DFT results

Formula, Space group, Functional, Volume [Å³ per atom]
Na2ZnH2Te, "Pmmn, No. 59", r2SCAN+rVV10, 19.3